Calculated properties

TlGaSe<sub>2</sub> (thallium gallium selenide) (space group I4/mcm, #140) | an optimally tuned hybrid (PBE-based) | tuned amount of Fock exchange in the short range: 27.1 % | spatial spread of the Wannier orbital on which the hybrid functional is tuned: 3.36 Å²
stannite InZn<sub>2</sub>CuS<sub>4</sub> | an optimally tuned hybrid (PBE-based) | tuned amount of Fock exchange in the short range: 26.6 % | spatial spread of the Wannier orbital on which the hybrid functional is tuned: 0.66 Å²
Li2SrP2 (space group I4/mmm) | an optimally tuned hybrid (PBE-based) | tuned amount of Fock exchange in the short range: 22.5 % | spatial spread of the Wannier orbital on which the hybrid functional is tuned: 3.10 Å²
orthorhombic ZnK2GeO4 (space group No. 29) | an optimally tuned hybrid (PBE-based) | tuned amount of Fock exchange in the short range: 29.8 % | spatial spread of the Wannier orbital on which the hybrid functional is tuned: 1.00 Å²
alpha-trizinc divanadate | an optimally tuned hybrid (PBE-based) | tuned amount of Fock exchange in the short range: 20.3 % | spatial spread of the Wannier orbital on which the hybrid functional is tuned: 1.01 Å²
WLuN<sub>3</sub> (space group R3c, #161) | an optimally tuned hybrid (PBE-based) | tuned amount of Fock exchange in the short range: 13.6 % | spatial spread of the Wannier orbital on which the hybrid functional is tuned: 2.01 Å²
ε-Ag2V4O11 (space group C2/m) | an optimally tuned hybrid (PBE-based) | tuned amount of Fock exchange in the short range: 39.3 % | spatial spread of the Wannier orbital on which the hybrid functional is tuned: 0.93 Å²
Ag4TeO5 (space group C2/c) | an optimally tuned hybrid (PBE-based) | tuned amount of Fock exchange in the short range: 41.0 % | spatial spread of the Wannier orbital on which the hybrid functional is tuned: 0.71 Å²
SnZn<sub>2</sub>SiN<sub>4</sub> (space group Pc, #7) | an optimally tuned hybrid (PBE-based) | tuned amount of Fock exchange in the short range: 22.4 % | spatial spread of the Wannier orbital on which the hybrid functional is tuned: 1.45 Å²
BeCu<sub>2</sub>GeTe<sub>4</sub> (space group I-4, #82) | an optimally tuned hybrid (PBE-based) | tuned amount of Fock exchange in the short range: 29.7 % | spatial spread of the Wannier orbital on which the hybrid functional is tuned: 3.14 Å²
SrMg2As2 (space group P-3m1) | an optimally tuned hybrid (PBE-based) | tuned amount of Fock exchange in the short range: 31.3 % | spatial spread of the Wannier orbital on which the hybrid functional is tuned: 3.29 Å²
TiGeO<sub>4</sub> (space group P-42<sub>1</sub>m, #113) | an optimally tuned hybrid (PBE-based) | tuned amount of Fock exchange in the short range: 23.9 % | spatial spread of the Wannier orbital on which the hybrid functional is tuned: 0.93 Å²
Zn2SiO4 (space group R-3) | an optimally tuned hybrid (PBE-based) | tuned amount of Fock exchange in the short range: 32.8 % | spatial spread of the Wannier orbital on which the hybrid functional is tuned: 0.83 Å²